amorphous In-Ga-Zn-O (In:Ga:Zn = 3:2:1), In atom (bonded to 6 O; 3.23 Å from the defect) at an O vacancy holding two H (charge 0; as two H on metals; the missing O was bonded to 2 In and 1 Ga; nearest metals Ga at 2.0 Å, In at 2.0 Å, In at 2.2 Å, Ga at 3.2 Å and Ga at 3.4 Å) | HSE06 on r2SCAN geometries (remark: such values missed their lab check, which had only other elements; a learned potential made the glass) | ¹¹⁵In C_Q -194 MHz
w-AlN, oxygen-magnesium pair (O(N)–Mg(Al)), charge +1, spin 1/2, about Cs symmetry, nucleus: Al with 4 N at 1.89 Å, 2.89 Å from the atom with the most spin | HSE06 (remark: rough, as it's sensitive to the k-mesh; the isotropic part lacks core polarization) | isotropic component of the aluminum-27 hyperfine interaction 8.22 MHz | axial part b of the aluminum-27 hyperfine interaction (A∥ = A_iso + 2b) 0.44 MHz
subsurface interstitial Cl under the Rh(111) surface, 1.8 Cl atoms/nm², most stable site 2.15 to 4.3 Å deep | rev-vdW-DF2 (remark: metastable, as a structure with a displaced host atom lies over 1 eV lower) | Δr_max (host atoms) 0.40 angstrom | host-lattice strain energy 2.72 eV
Mo(PF3)6* → Mo(PF3)5* + PF3* on Mo(110) precovered with 6.8 O atoms/nm², slab area 1.75 × 10⁻¹⁴ cm² per cell | harmonic transition-state theory on RPBE//rev-vdW-DF2 | log10 of the reactive uptake coefficient at 300 °C, excluding site blocking by the layer -22.0
InAs (space group F-43m), under equibiaxial tensile strain in the (110) plane, relaxed along the normal | r²SCAN (remark: on a k-mesh that may miss the band edges) | calculated Eg at 22% in-plane biaxial strain 0.00 eV
quartz-type GeO2, titanium substituting for germanium (Ti(Ge)), charge 0, atom: O with 1 Ge at 1.74 Å and 1 Ti at 1.81 Å, 1.8 Å from the defect | PBEsol ΔSCF on r2SCAN geometries (remark: such values missed their lab check) | O 1s BE shift vs. pristine crystal -0.64 eV
missing nitrogen atom with 2 added hydrogen atoms near the Si(001)/Si2N2O interface, 0.2 angstroms inside the silicon from interface 1 | r²SCAN (remark: one site in one model; the passivant doesn't stay bonded at the defect; not checked against measurements) | binding energy (positive if bound) relative to 2 separate atoms of interstitial H 4.5 Å into the amorphous Si2N2O (Fermi level at mid-gap of Si) -0.75 eV
amorphous In-Ga-Zn oxide (In:Ga:Zn = 1:4:1), O atom (bonded to 4 Ga; to 3 Ga without the defect; 3.81 Å from the defect) at an O vacancy holding one H (charge -1; as H on metal; the missing O was bonded to 1 In, 1 Ga and 2 Zn; nearest metals Zn at 1.9 Å, Zn at 2.0 Å, Ga at 2.2 Å, In at 2.2 Å and Ga at 3.4 Å) | r²SCAN (remark: such values missed their lab check; a learned potential made the glass; metals trap two of the electrons, and in HSE06 such forms are almost never as stable as charge +1; includes a lasting rearrangement of the glass) | nuclear quadrupole coupling constant C_Q of ¹⁷O -4.76 MHz | η (EFG) 0.84
a-GaZnO (Ga:Zn = 1:1), O atom (bonded to 1 Ga and 3 Zn at 1.90 to 2.05 Å), no defects, quench #5 | r2SCAN with semicore states (remark: such values missed their lab check; a learned potential made the glass) | nuclear quadrupole coupling constant C_Q of ¹⁷O 1.25 MHz
Al2Sc (space group Fd-3m), vacancy-nitrogen pair (V(Al)–N(i)) | RPBE (remark: not checked against measurements) | formation energy relative to the most stable N site in the extreme Al-rich limit, where a native defect has zero formation energy 1.50 eV | formation energy relative to the most stable N site in the extreme Sc-rich limit, where a native defect has zero formation energy 0.57 eV | defect formation energy relative to the lowest-energy N site, with chemical potentials halfway between their extremes 1.04 eV
wurtzite GaN (space group P63mc), vacancy-beryllium pair (V(Ga)–Be(Ga)), charge -1, spin 3/2, about C1 symmetry, nucleus: Ga with 4 N at 1.93 to 1.97 Å, 1.93 Å from the atom with the most spin | PBEsol on HSE06 geometries (remark: the isotropic part lacks core polarization) | gallium-69 contact hyperfine constant -35.2 MHz | dipolar hyperfine coupling T(⁶⁹Ga) (A∥ = A_iso + 2T) 1.38 MHz
H_fcc/Ru(0001) at θ_H = 1, C atom (in a molecule with no bond to the surface; bonded to 3 H and Si; one of 2 alike) of intact adsorbed SiMe2(NMe2)2, at a coverage of 0.99/nm² | r2SCAN on r2SCAN+rVV10 geometries (remark: at best metastable, as a reacted form is lower) | atoms-in-molecules (AIM) charge on C in the ground state -0.75 e
the reaction RuCl2(CO)* → RuCl(CO)* + Cl* on Al/Ru-terminated RuAl(110) | rev-vdW-DF2 (remark: this method puts whole depositions too far uphill) | reaction energy E_rxn, non-interacting separate adsorbates -0.16 eV
Si–O bond cleavage in Si(OSiH3)(OH)F-OSiH3 (SiO2 cluster model) by two HF molecules in aqueous solution, 3 extra explicit H2O, [preassociated etchant] = 1 M, associative mechanism | PBE0-D3(BJ)/SMD//B3LYP-D4 (remark: this method missed its lab check) | G_rel of the product complex (25 °C, reference: infinitely separated reactants) 18.0 kJ mol⁻¹
one Ta atom adsorbed on 2% biaxially tensile-strained free-standing pristine monolayer 1H-MoS2 | HSE06+rVV10 on r2SCAN+rVV10 geometries (remark: the same calculation in r2SCAN+rVV10 missed its lab check) | ETS − E_free atom for penetration through the sheet -3.56 eV
a-InGaZnO4 dosed with 6.0 HCl per nm², starting from the bare surface, recoil ejection of GaCl from the surface, kick along the outward normal to the group GaCl as a whole with ligands that it shared with its neighbours, which has 4 Ga-O and 1 Cl-Zn bonds to the surface and whose Ga lies 3.52 Å below the highest atom, 1.16 nm² cell at 0 K | r2SCAN molecular dynamics (remark: not checked against measurements; may be off, as the trajectory didn't conserve energy well; a learned potential made the glass) | estimated outward translational kinetic energy of emitted GaCl2(OH) far from the surface, given a recoil of 14.28 eV 0.40 eV
amorphous SiO2 with 4.1 OH per nm², reaction O-H* + O-SiH2Me* → (O)2SiHMe* + H2 (later ligand exchange; following O-H* + SiH3Me → O-SiH2Me* + H2; the grafted Si is bonded to one O of the surface), 1.45 nm² cell | ωB97M-V//r2SCAN+rVV10 (remark: r2SCAN+rVV10 missed its lab check on barriers; one patch of a glass that a learned potential made) | activation energy 1.58 eV | reverse reaction barrier relative to the adsorbed product state 2.36 eV
isolated Pd adatom at the B-type step (triangular microfacet) on Cu(111) | transition-state theory on r2SCAN+rVV10 (remark: this method missed its lab check on barriers; only a scale, as the barrier is under 3 kT) | single-path rate of terrace migration by hopping at 25 °C 3.6e+11 s⁻¹ | single-path rate of terrace migration by hopping at 100 °C 5e+11 s⁻¹ | single-path rate of terrace migration by hopping at 250 °C 7.2e+11 s⁻¹ | single-path rate of terrace migration by hopping at 400 °C 8.8e+11 s⁻¹
corundum (Al2O3), zinc-chlorine pair (Zn(Al)–Cl(O)), charge +1, spin 1/2, about C1 symmetry, nucleus: Al with 6 O at 1.82 to 2.01 Å, 1.87 Å from the atom with the most spin | DD-PBE0 on HSE06 geometries (remark: the isotropic part lacks core polarization) | isotropic component of the aluminum-27 hyperfine interaction -27.6 MHz | axial part b of the aluminum-27 hyperfine interaction (A∥ = A_iso + 2b) 1.18 MHz
ZrSiO4 (space group I41/amd), F on O's site next to P on Si's site, charge -1, spin 1/2, about C1 symmetry, nucleus: Zr with 7 O at 2.14 to 2.33 Å and 1 F at 2.18 Å, with the most spin | r2SCAN on HSE06 geometries (remark: not checked against measurements; this charge is never the stable one) | quadrupolar coupling constant of ⁹¹Zr -25.8 MHz
amorphous In-Ga-Zn-O (In:Ga:Zn = 2:1:3), O atom (bonded to 1 In, 1 Ga and 2 Zn; 3.55 Å from the defect) at an O vacancy (charge 0; the missing O was bonded to 1 In and 3 Zn; nearest metals In at 1.4 Å, Zn at 1.9 Å, Zn at 2.0 Å, Zn at 2.2 Å and Zn at 3.2 Å) | HSE06 on r2SCAN geometries (remark: such values missed their lab check; a learned potential made the glass) | nuclear quadrupole coupling constant C_Q of ¹⁷O 4.73 MHz
aqueous [Co(C2H8N2)3]²⁺ ion, octahedral, quartet, ligand bound by 6 amine N; ligand, in any protonation state: ethylenediamine | ωB97M-V/SMD//B3LYP-D4 with no outer waters | HOMO energy level (E_HOMO) -8.645 eV | lowest unoccupied molecular orbital (LUMO) energy (state may be diffuse) 0.977 eV | solvation energy ΔE_solv in implicit solvent -730.4 kJ mol⁻¹ | total dipole moment (COM origin) 0.01 D
rutile SnO2 (space group P42/mnm), Os on Sn's site, charge +3, spin 1/2, about D2h symmetry, nucleus: Os with 6 O at 1.85 to 1.89 Å, part of the defect and with the most spin | r2SCAN on HSE06 geometries (remark: transition-metal guests' couplings missed their lab check; the orbital term is left out, and may be large; the isotropic part lacks core polarization; in a test radical the isotropic part was over 25% off the all-electron value) | dipolar hyperfine coupling constant T of ¹⁸⁹Os (A∥ = A_iso + 2T) -64.8 MHz
the transition state of the gas-phase ligand exchange Pt(CH2CHCH2)2 + SiCl(CH3)3 → Pt(CH2CHCH2)Cl + Si(CH2CHCH2)(CH3)3, singlet path, step 2 of 2 | ωB97X-D3(BJ) | Pt–C separation for the bond that undergoes scission in the reaction 2.37 angstrom | Mayer bond order (MBO) of the Pt–C bond cleaved during the reaction 0.56 | Si–Cl separation for the bond that undergoes scission in the reaction 3.60 angstrom | Mayer bond order (MBO) of the Si–Cl bond cleaved during the reaction 0.00 | d(Pt–Cl) for the bond formed by the reaction 2.36 angstrom | Mayer bond order of the Pt–Cl bond formed in the reaction 0.78